{"compound": "La3Pd3Ge", "system": "slab cut parallel to the (010) plane, about 9 Å thick (on the ordered crystal's own axes), with Sc for the outermost La", "method": "r²SCAN", "density of electronic states g(E) within roughly 0.2 eV on either side of the Fermi level [states/eV per atom]": 0.674}
{"compound": "TaNb12Sb3", "space_group": "Pmmm", "system": "neutral Sb-on-Nb antisite defect (SbNb) (site 2 of 5), 32-atom cell", "method": "r²SCAN", "mean radial displacement of the defect's first coordination shell (positive outward) [angstrom]": 0.043, "maximum atomic displacement in the host lattice [angstrom]": 0.161}
{"compound": "GeSi9C2", "space_group": "Pmm2", "system": "P incorporated on the Si sublattice (PSi) (site 2 of 9), 1 in 36", "method": "HSE", "energy of substitution [eV]": -0.17}
{"compound": "YScPd", "space_group": "P31m", "system": "neutral Pd vacancy (VPd) (9-fold site), 27-atom cell", "method": "OFR2", "density of electronic states g(E) within roughly 0.4 eV on either side of the Fermi level [states/eV per atom]": 1.146}